Calculated properties

crystal & space group & case & functional & remark & result \\
\hline
tetragonal RuWTa4 & P4/mmm, No. 123 & - & OFR2 & - & density of states within about 0.2 eV of the Fermi level 0.510 states/eV per atom \\
cubic Sc3SiC & Pm-3m, No. 221 & - & r²SCAN & - & Poisson's ratio (Hill average) 0.176; longitudinal speed of sound in a polycrystal 8.439 km/s; transverse speed of sound in a polycrystal 5.293 km/s; elastic Debye temperature 671.5 K \\
tetragonal Sr4Sb2O & I4mm, No. 107 & uniaxial strain ε = +1% along [001] & r²SCAN & - & calculated smallest direct gap 1.477 eV \\
CaMnRhP2 & I-4m2 & +1% uniaxial strain along [100] & HSE06 & without LO-TO splitting & highest zone-center phonon frequency 404 cm⁻¹ \\
cubic PdCs2H6 & Fm-3m, No. 225 & - & LDA & doubtful & hole mass (harmonic mean over directions) 1.519 m_e \\
monoclinic MnCaTe2O8 & C2/m, No. 12 & - & SCAN+rVV10 & - & formation energy -1.63 eV per atom \\
hexagonal Ir3ScB2 & P6/mmm, No. 191 & - & OFR2 & - & formation energy -0.62 eV per atom \\
monoclinic InCsI2 & C2/c, No. 15 & - & GGA-PBEsol & - & formation energy -1.10 eV per atom \\
orthorhombic V2W2CN3 & Cmmm, No. 65 & - & HSE06 & - & lowest optical phonon at the zone centre (negative if imaginary) -246.6 cm⁻¹ \\
orthorhombic TiZr2SiO8 & C222, No. 21 & - & HSE06 & - & calculated band gap 4.18 eV \\
Ta2Mo3C2N3 & P-6m2 & - & MACE-MPA-0 (machine-learned potential) & - & lowest optical phonon at the zone centre (negative if imaginary) 61.67 cm⁻¹ \\
In2Al3AsBi4 & R3m & - & HISS & - & density of states within about 0.2 eV of the Fermi level 0.029 states/eV per atom \\
trigonal Pt2LaSrSb2 & P-3m1, No. 164 & - & SevenNet-l3i5 (machine-learned potential) & - & bulk modulus 73 GPa \\
rhombohedral Ga2RaBr6 & R3, No. 146 & - & rVV10 & without LO-TO splitting & highest zone-center phonon frequency 284 cm⁻¹ \\
rhombohedral NaNCO & R3m, No. 160 & at 5 GPa & HSE06@PBE & - & calculated band gap 6.11 eV \\
tetragonal CuLi2RbS2 & I4/mmm, No. 139 & - & mBJ & - & hole mass (harmonic mean over directions) 1.496 m_e \\
trigonal Ga2V3HfC2 & P3m1, No. 156 & - & GGA-PBEsol & - & lowest optical phonon at the zone centre (negative if imaginary) 82.39 cm⁻¹; resistivity from phonons at 300 K (in the basal plane) 33.94 μΩ cm; resistivity from phonons at 300 K (along c) 53.87 μΩ cm; electron-phonon coupling constant λ 0.289; electrons' mean free path at 300 K 5.147 nm \\
tetragonal SnSrC & P4/nmm, No. 129 & - & PET-OMAD-S (machine-learned potential) & - & bulk modulus 48 GPa \\
cubic GaMn3C & Pm-3m, No. 221 & - & PBEsol+DMFT & - & largest lasting moment of a d shell in the paramagnet 2.379 μB; largest instantaneous moment of a d shell 2.912 μB \\
rhombohedral VSe2 (vanadium(IV) selenide) & R3m, No. 160 & at 4 GPa & HSE06+D3(BJ) & - & largest spin moment on one atom 1.115 μB \\
tetragonal Pt4Mo & I4/m, No. 87 & -1% equibiaxial strain in (001) & r²SCAN & without LO-TO splitting & highest zone-center phonon frequency 175 cm⁻¹ \\
monoclinic Mn3MgSeSTe2 & Pm, No. 6 & - & GGA-PBEsol & not the ground state & shear modulus (Hill average) 11.18 GPa; Young's modulus (Hill average) 30.61 GPa; largest spin moment on one atom 4.296 μB; Poisson's ratio (Hill average) 0.368; longitudinal speed of sound in a polycrystal 3.535 km/s; transverse speed of sound in a polycrystal 1.613 km/s \\
triclinic W2HgZn3O8 & P1, No. 1 & uniaxial strain ε = -2.4% along [001] & r²SCAN & - & energy relative to the unstrained cell 1.483 meV/atom; uniaxial stress, positive in tension -1.431 GPa \\
GdGaO3 & C2/m & - & SevenNet-0 (machine-learned potential) & - & highest zone-centre vibration of the computed cell 657.2 cm⁻¹ \\